Calculated properties

We ran r²SCAN on the (10-1) surface of Hg3AlSn2F9 (C2/m) and found that its ionization potential is 6.17 eV.
We ran r2SCAN with the gap of HSE06, with independent particles on CdIn7Ga2ON9 (P1) and found that its film's extinction coefficient k at 193 nm is 1.16.
We ran r²SCAN on the calcium platinum silicide CaPtSi (#198) and found that its ratio of the second-greatest to the greatest of the three principal plasma energies is 1, its share of sunlight that a flat surface absorbs is 47 %, its transmittance of daylight through a film 10 nm thick is 25 %, its plasmonic quality −ε1/ε2 at 633 nm is 0.00, its reflectance at 633 nm is 56 % and its contrast of the reflectance between polarisations at 633 nm is 0 points.
When the calcium rhodium phosphide CaRh2P2 (#139) is calculated with revTPSS, the volume is 15.3 Å³/atom.
We ran r2SCAN+rVV10 on the K-Sr-Ir compound KSr2Ir (#166) and found that its shear modulus is 4 GPa and its Young's modulus is 11 GPa.
We ran HSE06 on the nickel titanium oxide NiTi2O5 (#15) and found that its calculated band gap is 3.50 eV.
When the lithium copper mercury germanide Li4CuHgGe2 (#115) is calculated with r2SCAN+rVV10, the ratio of the second-greatest to the greatest of the three principal plasma energies is 1 and the share of sunlight that a flat surface absorbs is 48 %.
When Ga3Al9O17 (Cm) (temperature: 300) is calculated with Boltzmann equation in PET-MAD, on a structure that the potential relaxed and DFT didn't, the mean lattice thermal conductivity at 300 K by the Boltzmann equation in a learned potential is 3.58 W/(m K), the lattice thermal conductivity in its best direction at 300 K by the Boltzmann equation in a learned potential is 4.85 W/(m K), the lattice thermal conductivity in its worst direction at 300 K by the Boltzmann equation in a learned potential is 1.51 W/(m K), the ratio of the best direction's lattice thermal conductivity to the worst's at 300 K by the Boltzmann equation in a learned potential is 3.22, the mean lattice thermal conductivity with one isotope of each element at 300 K by the Boltzmann equation in a learned potential is 3.59 W/(m K) and the mean width of the phonons, as a share of their frequency, at 300 K by the Boltzmann equation in a learned potential is 2.32 %.